compound; space group; system; theory; remark; surface energy σ [J/m2]; lab value
theta-Al2O3; -; (100) slab, thickness t = 11.5 Å; DFT (PBEsol); -; 0.8; Al2O3 (phase not stated): mean surface energy 0.905 J/m² (face)
ZrTiSi2; P21/m; (100) surface, 5.1 Å film; DFT (PBEsol); -; 2.0; -
YPbPS; P4/mmm, tetragonal; (110) slab, thickness t = 11.5 Å; DFT (PBEsol); -; 0.5; -
CdZnAsI; R3m, rhombohedral; (11-20) slab, thickness t = 8.9 Å; PET-MAD-S 1.6 (machine-learned potential); -; 0.2; -
Co; Fm-3m, cubic; (110) slab, thickness t = 4.9 Å; DFT (PBE); doubtful; 3.0; Co (Fm-3m): mean surface energy 1.95 J/m² (solid at melting point)
orthorhombic PtSi; Pnma; (001) surface, 12.0 Å film; PET-OMAD-S (machine-learned potential); -; 1.7; -
Mo2Fe; Fmmm; (001) surface, 12.9 Å film; DFT (PBE); doubtful; 2.9; -
In2GaP3; Imm2, orthorhombic; (100) slab, thickness t = 8.0 Å; PET-OMat-S (machine-learned potential); -; 0.6; -
HfTiSi4; F222, orthorhombic; (110) slab, thickness t = 4.3 Å; PET-MAD-S 1.6 (machine-learned potential); -; 2.0; -
Ru2NiAl3; Cmmm, orthorhombic; (100) slab, thickness t = 8.2 Å; MACE-MPA-0 (machine-learned potential); -; 2.3; -
Fe2Ni3; C2/m, monoclinic; (100) slab, thickness t = 7.2 Å; MACE-MPA-0 (machine-learned potential); -; 2.5; -
Zn2SSe; R3m; (11-20) surface, 7.8 Å film; PET-OMat-S (machine-learned potential); -; 0.3; -